First-principles data

We ran PBEsol ΔSCF on r2SCAN+rVV10 geometries on a Sb atom (bonded to 3 Cu of the surface) of reacted SbCl3 (split into Sb (on Cu) and 3 × Cl (on Cu)) on bare Cu(111) surface (at a coverage of 1.14/nm²) (remark: its lab check passed, but had no case like this; its calibration, in a metal, may not carry over; other products may be lower) and found that its core-level Sb 3d5/2 binding energy (from the Fermi level, calibrated to one measured line) is 527.19 eV.